When Pb_In in tetragonal InP in I-4m2 ((001)-oriented, in-plane biaxial strain of -0.5%, 1 of 16 sites doped) is calculated with PET-OMat-S (machine-learned potential), the substitution energy is 1.22 eV.